Formula, Symmetry, Method, Remark, Mixing energy relative to Pb2CdSe2Te and Pb2CdS2Te in the P3m1 structure [meV per atom]
Pb4Cd2SeS3Te2, No. 8, AM05, doubtful: it includes the strain energy of another functional's geometry, 4.548